Simulation summary

formula, space group, functional, N(EF) [per eV per atom]
RhPd2Al3, No. 164, DFT-r2SCAN, 0.42
Pd6AlGe, No. 123, DFT-r2SCAN, 0.69
Sc2ZrRh3Ge3, Amm2, DFT-r2SCAN, 0.49
Y2Sn5, No. 59, DFT-r2SCAN, 0.37
Np2Se5, P42/nmc, DFT-r2SCAN, 0.67
Co4Ni2Pd3, C2/m, DFT-r2SCAN, 0.71
V3W3Al2, Pmm2, DFT-r2SCAN, 0.83
Ta4Nb5V, P4/mmm, DFT-r2SCAN, 1.28
Cs2Mn3InF12, No. 166, r2SCAN+U, 0.015
Ag5ZnAl, No. 63, DFT-r2SCAN, 0.28
Sc5Au2Sb, No. 140, DFT-r2SCAN, 0.89
AgAu9Sn2, No. 2, DFT-r2SCAN, 0.31
BaFeAl4, No. 51, DFT-r2SCAN, 0.56
La6GeSi2Br3, No. 12, r2SCAN+rVV10, 0.45
NbMn2, No. 194, DFT-r2SCAN, 0.78
ZrCrMn, No. 74, DFT-r2SCAN, 0.86
hcp Cd, -, DFT-r2SCAN, 0.23
SmPdHg, P-62m, DFT-r2SCAN, 0.69
Ti2Co3Ni3, No. 47, DFT-r2SCAN, 0.32
HfTi2C3, No. 164, DFT-r2SCAN, 0.13
Hf4BC2, No. 63, DFT-r2SCAN, 0.42
Ca3Zn4Sn2, No. 12, DFT-r2SCAN, 0.30
Fe2SnP, Pmmn, DFT-r2SCAN, 0.48
Ba2Pt2Ag, No. 71, DFT-r2SCAN, 0.32